We ran HSE06+D3 on orthorhombic Ba<sub>2</sub>NO<sub>5</sub>H<sub>3</sub> (Amm2) and found that its theoretical smallest direct band-gap energy E<sub>g</sub>,dir is 4.49 eV, its ρ is 4.08 g/cc and its E<sub>compound</sub> − E<sub>competing</sub> phases is 34 meV per atom.